{"compound": "gaseous P2H4", "system": "name: diphosphane", "method": "binary-encounter-Bethe (BEB) theory on Hartree-Fock orbitals with an ωB97M-V threshold", "remark": "not checked against measurements", "electron-impact ionization rate coefficient (Maxwellian electrons, kT = 2 eV) [m³/s]": 3.5e-16, "electron-impact ionization rate coefficient (Maxwellian electrons, kT = 3 eV) [m³/s]": 2.7e-15, "electron-impact ionization rate coefficient (Maxwellian electrons, kT = 5 eV) [m³/s]": 1.6e-14, "electron-impact ionization rate coefficient (Maxwellian electrons, kT = 10 eV) [m³/s]": 7.3e-14}
{"compound": "gaseous Hf(NHMe)4", "system": "name: tetrakis(methylamido)hafnium", "method": "binary-encounter-Bethe (BEB) theory on Hartree-Fock orbitals with an ωB97M-V threshold", "remark": "not checked against measurements; Hartree-Fock's electronic state may differ from DFT's", "electron-impact ionization rate coefficient (Maxwellian electrons, kT = 2 eV) [m³/s]": 1.1e-15, "electron-impact ionization rate coefficient (Maxwellian electrons, kT = 3 eV) [m³/s]": 6.8e-15, "electron-impact ionization rate coefficient (Maxwellian electrons, kT = 5 eV) [m³/s]": 3.8e-14, "electron-impact ionization rate coefficient (Maxwellian electrons, kT = 10 eV) [m³/s]": 1.8e-13}
{"compound": "gaseous IrS3", "system": "name: iridium trisulfide", "method": "binary-encounter-Bethe (BEB) theory on Hartree-Fock orbitals with an ωB97M-V threshold", "remark": "not checked against measurements; its ionization threshold is unsure; Hartree-Fock's electronic state may differ from DFT's; spin-contaminated", "electron-impact ionization rate coefficient (Maxwellian electrons, kT = 2 eV) [m³/s]": 4.9e-16, "electron-impact ionization rate coefficient (Maxwellian electrons, kT = 3 eV) [m³/s]": 3.8e-15, "electron-impact ionization rate coefficient (Maxwellian electrons, kT = 5 eV) [m³/s]": 2.4e-14, "electron-impact ionization rate coefficient (Maxwellian electrons, kT = 10 eV) [m³/s]": 1.1e-13}
{"compound": "gaseous BF(NH3)", "system": "name: amminefluoroboron", "method": "binary-encounter-Bethe (BEB) theory on Hartree-Fock orbitals with an ωB97M-V threshold", "remark": "not checked against measurements", "electron-impact ionization rate coefficient (Maxwellian electrons, kT = 2 eV) [m³/s]": 1.8e-16, "electron-impact ionization rate coefficient (Maxwellian electrons, kT = 3 eV) [m³/s]": 1.3e-15, "electron-impact ionization rate coefficient (Maxwellian electrons, kT = 5 eV) [m³/s]": 7.8e-15, "electron-impact ionization rate coefficient (Maxwellian electrons, kT = 10 eV) [m³/s]": 3.9e-14}
{"compound": "gaseous MoF3Cl3", "system": "name: trichlorotrifluoromolybdenum", "method": "binary-encounter-Bethe (BEB) theory on Hartree-Fock orbitals with an ωB97M-V threshold", "remark": "not checked against measurements; Hartree-Fock's electronic state may differ from DFT's", "electron-impact ionization rate coefficient (Maxwellian electrons, kT = 2 eV) [m³/s]": 1e-16, "electron-impact ionization rate coefficient (Maxwellian electrons, kT = 3 eV) [m³/s]": 1.3e-15, "electron-impact ionization rate coefficient (Maxwellian electrons, kT = 5 eV) [m³/s]": 1.1e-14, "electron-impact ionization rate coefficient (Maxwellian electrons, kT = 10 eV) [m³/s]": 7.5e-14}
{"compound": "gaseous Y(tBu)Cl2", "system": "name: (tert-butyl)dichloroyttrium", "method": "binary-encounter-Bethe (BEB) theory on Hartree-Fock orbitals with an ωB97M-V threshold", "remark": "not checked against measurements; Hartree-Fock's electronic state may differ from DFT's", "electron-impact ionization rate coefficient (Maxwellian electrons, kT = 2 eV) [m³/s]": 6.5e-16, "electron-impact ionization rate coefficient (Maxwellian electrons, kT = 3 eV) [m³/s]": 4.7e-15, "electron-impact ionization rate coefficient (Maxwellian electrons, kT = 5 eV) [m³/s]": 2.9e-14, "electron-impact ionization rate coefficient (Maxwellian electrons, kT = 10 eV) [m³/s]": 1.5e-13}
{"compound": "gaseous InMeCl2", "system": "name: dichloro(methyl)indium", "method": "binary-encounter-Bethe (BEB) theory on Hartree-Fock orbitals with an ωB97M-V threshold", "remark": "not checked against measurements", "electron-impact ionization rate coefficient (Maxwellian electrons, kT = 2 eV) [m³/s]": 2.1e-16, "electron-impact ionization rate coefficient (Maxwellian electrons, kT = 3 eV) [m³/s]": 2.1e-15, "electron-impact ionization rate coefficient (Maxwellian electrons, kT = 5 eV) [m³/s]": 1.6e-14, "electron-impact ionization rate coefficient (Maxwellian electrons, kT = 10 eV) [m³/s]": 8.6e-14}
{"compound": "gaseous OH", "system": "name: hydroxyl radical", "method": "binary-encounter-Bethe (BEB) theory on Hartree-Fock orbitals with an ωB97M-V threshold", "remark": "not checked against measurements", "electron-impact ionization rate coefficient (Maxwellian electrons, kT = 2 eV) [m³/s]": 7.7e-18, "electron-impact ionization rate coefficient (Maxwellian electrons, kT = 3 eV) [m³/s]": 1.1e-16, "electron-impact ionization rate coefficient (Maxwellian electrons, kT = 5 eV) [m³/s]": 1.1e-15, "electron-impact ionization rate coefficient (Maxwellian electrons, kT = 10 eV) [m³/s]": 8.4e-15}
{"compound": "gaseous AlMe2(SH)", "system": "name: dimethyl(sulfanyl)aluminium", "method": "binary-encounter-Bethe (BEB) theory on Hartree-Fock orbitals with an ωB97M-V threshold", "remark": "not checked against measurements", "electron-impact ionization rate coefficient (Maxwellian electrons, kT = 2 eV) [m³/s]": 3.6e-16, "electron-impact ionization rate coefficient (Maxwellian electrons, kT = 3 eV) [m³/s]": 2.9e-15, "electron-impact ionization rate coefficient (Maxwellian electrons, kT = 5 eV) [m³/s]": 1.9e-14, "electron-impact ionization rate coefficient (Maxwellian electrons, kT = 10 eV) [m³/s]": 9.6e-14}
{"compound": "gaseous Cu(nacnac)(CO)", "system": "name: carbonyl(N,N'-dimethyl-2,4-pentanediiminato)copper", "method": "binary-encounter-Bethe (BEB) theory on Hartree-Fock orbitals with an ωB97M-V threshold", "remark": "not checked against measurements; Hartree-Fock's electronic state may differ from DFT's", "electron-impact ionization rate coefficient (Maxwellian electrons, kT = 2 eV) [m³/s]": 1.2e-15, "electron-impact ionization rate coefficient (Maxwellian electrons, kT = 3 eV) [m³/s]": 6.5e-15, "electron-impact ionization rate coefficient (Maxwellian electrons, kT = 5 eV) [m³/s]": 3.4e-14, "electron-impact ionization rate coefficient (Maxwellian electrons, kT = 10 eV) [m³/s]": 1.6e-13}
{"compound": "gaseous SnH2(NH3)", "system": "name: amminedihydridotin", "method": "binary-encounter-Bethe (BEB) theory on Hartree-Fock orbitals with an ωB97M-V threshold", "remark": "not checked against measurements", "electron-impact ionization rate coefficient (Maxwellian electrons, kT = 2 eV) [m³/s]": 1.1e-15, "electron-impact ionization rate coefficient (Maxwellian electrons, kT = 3 eV) [m³/s]": 5.6e-15, "electron-impact ionization rate coefficient (Maxwellian electrons, kT = 5 eV) [m³/s]": 2.4e-14, "electron-impact ionization rate coefficient (Maxwellian electrons, kT = 10 eV) [m³/s]": 8.9e-14}
{"compound": "gaseous C5F12", "system": "name: perfluoropentane", "method": "binary-encounter-Bethe (BEB) theory on Hartree-Fock orbitals with an ωB97M-V threshold", "remark": "not checked against measurements; its ionization threshold is unsure", "electron-impact ionization rate coefficient (Maxwellian electrons, kT = 2 eV) [m³/s]": 1.8e-17, "electron-impact ionization rate coefficient (Maxwellian electrons, kT = 3 eV) [m³/s]": 3.2e-16, "electron-impact ionization rate coefficient (Maxwellian electrons, kT = 5 eV) [m³/s]": 4.7e-15, "electron-impact ionization rate coefficient (Maxwellian electrons, kT = 10 eV) [m³/s]": 4.9e-14}
{"compound": "gaseous Fe(OH)2", "system": "name: dihydroxoiron", "method": "binary-encounter-Bethe (BEB) theory on Hartree-Fock orbitals with an ωB97M-V threshold", "remark": "not checked against measurements; Hartree-Fock's electronic state may differ from DFT's", "electron-impact ionization rate coefficient (Maxwellian electrons, kT = 2 eV) [m³/s]": 1.4e-16, "electron-impact ionization rate coefficient (Maxwellian electrons, kT = 3 eV) [m³/s]": 1.1e-15, "electron-impact ionization rate coefficient (Maxwellian electrons, kT = 5 eV) [m³/s]": 7.6e-15, "electron-impact ionization rate coefficient (Maxwellian electrons, kT = 10 eV) [m³/s]": 4.2e-14}
{"compound": "gaseous In(MeCp)Me2", "system": "name: dimethyl(methylcyclopentadienyl)indium", "method": "binary-encounter-Bethe (BEB) theory on Hartree-Fock orbitals with an ωB97M-V threshold", "remark": "not checked against measurements", "electron-impact ionization rate coefficient (Maxwellian electrons, kT = 2 eV) [m³/s]": 1.2e-15, "electron-impact ionization rate coefficient (Maxwellian electrons, kT = 3 eV) [m³/s]": 7.1e-15, "electron-impact ionization rate coefficient (Maxwellian electrons, kT = 5 eV) [m³/s]": 3.8e-14, "electron-impact ionization rate coefficient (Maxwellian electrons, kT = 10 eV) [m³/s]": 1.7e-13}
{"compound": "gaseous Si(NCO)3", "system": "name: tris(isocyanato)silicon", "method": "binary-encounter-Bethe (BEB) theory on Hartree-Fock orbitals with an ωB97M-V threshold", "remark": "not checked against measurements", "electron-impact ionization rate coefficient (Maxwellian electrons, kT = 2 eV) [m³/s]": 2.2e-16, "electron-impact ionization rate coefficient (Maxwellian electrons, kT = 3 eV) [m³/s]": 1.7e-15, "electron-impact ionization rate coefficient (Maxwellian electrons, kT = 5 eV) [m³/s]": 1.2e-14, "electron-impact ionization rate coefficient (Maxwellian electrons, kT = 10 eV) [m³/s]": 7.4e-14}
{"compound": "gaseous WOCl3", "system": "name: trichlorooxotungsten", "method": "binary-encounter-Bethe (BEB) theory on Hartree-Fock orbitals with an ωB97M-V threshold", "remark": "not checked against measurements; Hartree-Fock's electronic state may differ from DFT's", "electron-impact ionization rate coefficient (Maxwellian electrons, kT = 2 eV) [m³/s]": 2.1e-16, "electron-impact ionization rate coefficient (Maxwellian electrons, kT = 3 eV) [m³/s]": 1.9e-15, "electron-impact ionization rate coefficient (Maxwellian electrons, kT = 5 eV) [m³/s]": 1.4e-14, "electron-impact ionization rate coefficient (Maxwellian electrons, kT = 10 eV) [m³/s]": 8.4e-14}
{"compound": "gaseous SnF2Cl", "system": "name: chlorodifluorotin", "method": "binary-encounter-Bethe (BEB) theory on Hartree-Fock orbitals with an ωB97M-V threshold", "remark": "not checked against measurements", "electron-impact ionization rate coefficient (Maxwellian electrons, kT = 2 eV) [m³/s]": 8.2e-17, "electron-impact ionization rate coefficient (Maxwellian electrons, kT = 3 eV) [m³/s]": 8.6e-16, "electron-impact ionization rate coefficient (Maxwellian electrons, kT = 5 eV) [m³/s]": 7e-15, "electron-impact ionization rate coefficient (Maxwellian electrons, kT = 10 eV) [m³/s]": 4.4e-14}
{"compound": "gaseous ZnEt(nPr)", "system": "name: ethyl(propyl)zinc", "method": "binary-encounter-Bethe (BEB) theory on Hartree-Fock orbitals with an ωB97M-V threshold", "remark": "not checked against measurements", "electron-impact ionization rate coefficient (Maxwellian electrons, kT = 2 eV) [m³/s]": 4.5e-16, "electron-impact ionization rate coefficient (Maxwellian electrons, kT = 3 eV) [m³/s]": 3.4e-15, "electron-impact ionization rate coefficient (Maxwellian electrons, kT = 5 eV) [m³/s]": 2.2e-14, "electron-impact ionization rate coefficient (Maxwellian electrons, kT = 10 eV) [m³/s]": 1.1e-13}
{"compound": "gaseous TaOI", "system": "name: iodooxotantalum", "method": "binary-encounter-Bethe (BEB) theory on Hartree-Fock orbitals with an ωB97M-V threshold", "remark": "not checked against measurements; Hartree-Fock's electronic state may differ from DFT's; a ground state's spin is unsure", "electron-impact ionization rate coefficient (Maxwellian electrons, kT = 2 eV) [m³/s]": 6.3e-16, "electron-impact ionization rate coefficient (Maxwellian electrons, kT = 3 eV) [m³/s]": 4.1e-15, "electron-impact ionization rate coefficient (Maxwellian electrons, kT = 5 eV) [m³/s]": 2.2e-14, "electron-impact ionization rate coefficient (Maxwellian electrons, kT = 10 eV) [m³/s]": 9.6e-14}
{"compound": "gaseous Ir(NO)", "system": "name: nitrosyliridium", "method": "binary-encounter-Bethe (BEB) theory on Hartree-Fock orbitals with an ωB97M-V threshold", "remark": "not checked against measurements; its ionization threshold is unsure; Hartree-Fock's electronic state may differ from DFT's", "electron-impact ionization rate coefficient (Maxwellian electrons, kT = 2 eV) [m³/s]": 6.6e-16, "electron-impact ionization rate coefficient (Maxwellian electrons, kT = 3 eV) [m³/s]": 4e-15, "electron-impact ionization rate coefficient (Maxwellian electrons, kT = 5 eV) [m³/s]": 2e-14, "electron-impact ionization rate coefficient (Maxwellian electrons, kT = 10 eV) [m³/s]": 8.2e-14}
{"compound": "gaseous MoFCl3", "system": "name: trichlorofluoromolybdenum", "method": "binary-encounter-Bethe (BEB) theory on Hartree-Fock orbitals with an ωB97M-V threshold", "remark": "not checked against measurements; Hartree-Fock's electronic state may differ from DFT's", "electron-impact ionization rate coefficient (Maxwellian electrons, kT = 2 eV) [m³/s]": 2.3e-16, "electron-impact ionization rate coefficient (Maxwellian electrons, kT = 3 eV) [m³/s]": 2e-15, "electron-impact ionization rate coefficient (Maxwellian electrons, kT = 5 eV) [m³/s]": 1.5e-14, "electron-impact ionization rate coefficient (Maxwellian electrons, kT = 10 eV) [m³/s]": 8.5e-14}
{"compound": "gaseous HfCl4(PMe3)", "system": "name: tetrachloro(trimethylphosphine)hafnium", "method": "binary-encounter-Bethe (BEB) theory on Hartree-Fock orbitals with an ωB97M-V threshold", "remark": "not checked against measurements; Hartree-Fock's electronic state may differ from DFT's", "electron-impact ionization rate coefficient (Maxwellian electrons, kT = 2 eV) [m³/s]": 4.5e-16, "electron-impact ionization rate coefficient (Maxwellian electrons, kT = 3 eV) [m³/s]": 4.3e-15, "electron-impact ionization rate coefficient (Maxwellian electrons, kT = 5 eV) [m³/s]": 3.2e-14, "electron-impact ionization rate coefficient (Maxwellian electrons, kT = 10 eV) [m³/s]": 1.8e-13}
{"compound": "gaseous AlMe(OiPr)", "system": "name: isopropoxo(methyl)aluminium", "method": "binary-encounter-Bethe (BEB) theory on Hartree-Fock orbitals with an ωB97M-V threshold", "remark": "not checked against measurements", "electron-impact ionization rate coefficient (Maxwellian electrons, kT = 2 eV) [m³/s]": 7.6e-16, "electron-impact ionization rate coefficient (Maxwellian electrons, kT = 3 eV) [m³/s]": 4.2e-15, "electron-impact ionization rate coefficient (Maxwellian electrons, kT = 5 eV) [m³/s]": 2.3e-14, "electron-impact ionization rate coefficient (Maxwellian electrons, kT = 10 eV) [m³/s]": 1.1e-13}
{"compound": "gaseous SnF4(NHMe2)", "system": "name: (dimethylamine)tetrafluorotin", "method": "binary-encounter-Bethe (BEB) theory on Hartree-Fock orbitals with an ωB97M-V threshold", "remark": "not checked against measurements", "electron-impact ionization rate coefficient (Maxwellian electrons, kT = 2 eV) [m³/s]": 4.7e-17, "electron-impact ionization rate coefficient (Maxwellian electrons, kT = 3 eV) [m³/s]": 6.8e-16, "electron-impact ionization rate coefficient (Maxwellian electrons, kT = 5 eV) [m³/s]": 7.4e-15, "electron-impact ionization rate coefficient (Maxwellian electrons, kT = 10 eV) [m³/s]": 5.8e-14}
{"compound": "gaseous CH2BrI", "system": "name: bromoiodomethane", "method": "binary-encounter-Bethe (BEB) theory on Hartree-Fock orbitals with an ωB97M-V threshold", "remark": "not checked against measurements", "electron-impact ionization rate coefficient (Maxwellian electrons, kT = 2 eV) [m³/s]": 5e-16, "electron-impact ionization rate coefficient (Maxwellian electrons, kT = 3 eV) [m³/s]": 3.7e-15, "electron-impact ionization rate coefficient (Maxwellian electrons, kT = 5 eV) [m³/s]": 2.2e-14, "electron-impact ionization rate coefficient (Maxwellian electrons, kT = 10 eV) [m³/s]": 9.8e-14}
{"compound": "gaseous GaCl3(NH3)", "system": "name: amminetrichlorogallium", "method": "binary-encounter-Bethe (BEB) theory on Hartree-Fock orbitals with an ωB97M-V threshold", "remark": "not checked against measurements", "electron-impact ionization rate coefficient (Maxwellian electrons, kT = 2 eV) [m³/s]": 2.4e-16, "electron-impact ionization rate coefficient (Maxwellian electrons, kT = 3 eV) [m³/s]": 2.4e-15, "electron-impact ionization rate coefficient (Maxwellian electrons, kT = 5 eV) [m³/s]": 1.8e-14, "electron-impact ionization rate coefficient (Maxwellian electrons, kT = 10 eV) [m³/s]": 9.9e-14}
{"compound": "gaseous SiMeF3", "system": "name: trifluoro(methyl)silane", "method": "binary-encounter-Bethe (BEB) theory on Hartree-Fock orbitals with an ωB97M-V threshold", "remark": "not checked against measurements", "electron-impact ionization rate coefficient (Maxwellian electrons, kT = 2 eV) [m³/s]": 2.3e-17, "electron-impact ionization rate coefficient (Maxwellian electrons, kT = 3 eV) [m³/s]": 3.5e-16, "electron-impact ionization rate coefficient (Maxwellian electrons, kT = 5 eV) [m³/s]": 3.9e-15, "electron-impact ionization rate coefficient (Maxwellian electrons, kT = 10 eV) [m³/s]": 3.2e-14}
{"compound": "gaseous SiF3(hfac)", "system": "name: trifluoro(hexafluoroacetylacetonato)silane", "method": "binary-encounter-Bethe (BEB) theory on Hartree-Fock orbitals with an ωB97M-V threshold", "remark": "not checked against measurements", "electron-impact ionization rate coefficient (Maxwellian electrons, kT = 2 eV) [m³/s]": 6.5e-17, "electron-impact ionization rate coefficient (Maxwellian electrons, kT = 3 eV) [m³/s]": 7.6e-16, "electron-impact ionization rate coefficient (Maxwellian electrons, kT = 5 eV) [m³/s]": 7.9e-15, "electron-impact ionization rate coefficient (Maxwellian electrons, kT = 10 eV) [m³/s]": 6.7e-14}
{"compound": "gaseous Ni(PF3)2", "system": "name: bis(trifluorophosphine)nickel", "method": "binary-encounter-Bethe (BEB) theory on Hartree-Fock orbitals with an ωB97M-V threshold", "remark": "not checked against measurements; its ionization threshold is unsure; Hartree-Fock's electronic state may differ from DFT's", "electron-impact ionization rate coefficient (Maxwellian electrons, kT = 2 eV) [m³/s]": 2e-16, "electron-impact ionization rate coefficient (Maxwellian electrons, kT = 3 eV) [m³/s]": 1.4e-15, "electron-impact ionization rate coefficient (Maxwellian electrons, kT = 5 eV) [m³/s]": 9.2e-15, "electron-impact ionization rate coefficient (Maxwellian electrons, kT = 10 eV) [m³/s]": 5.8e-14}
{"compound": "gaseous CoF(CO)3", "system": "name: tricarbonylfluorocobalt", "method": "binary-encounter-Bethe (BEB) theory on Hartree-Fock orbitals with an ωB97M-V threshold", "remark": "not checked against measurements; Hartree-Fock's electronic state may differ from DFT's; a ground state's spin is unsure", "electron-impact ionization rate coefficient (Maxwellian electrons, kT = 2 eV) [m³/s]": 1.2e-16, "electron-impact ionization rate coefficient (Maxwellian electrons, kT = 3 eV) [m³/s]": 9.2e-16, "electron-impact ionization rate coefficient (Maxwellian electrons, kT = 5 eV) [m³/s]": 6.8e-15, "electron-impact ionization rate coefficient (Maxwellian electrons, kT = 10 eV) [m³/s]": 4.6e-14}
{"compound": "gaseous WO3", "system": "name: tungsten trioxide", "method": "binary-encounter-Bethe (BEB) theory on Hartree-Fock orbitals with an ωB97M-V threshold", "remark": "not checked against measurements; Hartree-Fock's electronic state may differ from DFT's", "electron-impact ionization rate coefficient (Maxwellian electrons, kT = 2 eV) [m³/s]": 1.1e-16, "electron-impact ionization rate coefficient (Maxwellian electrons, kT = 3 eV) [m³/s]": 1.1e-15, "electron-impact ionization rate coefficient (Maxwellian electrons, kT = 5 eV) [m³/s]": 8.4e-15, "electron-impact ionization rate coefficient (Maxwellian electrons, kT = 10 eV) [m³/s]": 4.9e-14}
{"compound": "gaseous Nb(NtBu)Br", "system": "name: bromo(tert-butylimido)niobium", "method": "binary-encounter-Bethe (BEB) theory on Hartree-Fock orbitals with an ωB97M-V threshold", "remark": "not checked against measurements; Hartree-Fock's electronic state may differ from DFT's", "electron-impact ionization rate coefficient (Maxwellian electrons, kT = 2 eV) [m³/s]": 1e-15, "electron-impact ionization rate coefficient (Maxwellian electrons, kT = 3 eV) [m³/s]": 6.3e-15, "electron-impact ionization rate coefficient (Maxwellian electrons, kT = 5 eV) [m³/s]": 3.5e-14, "electron-impact ionization rate coefficient (Maxwellian electrons, kT = 10 eV) [m³/s]": 1.6e-13}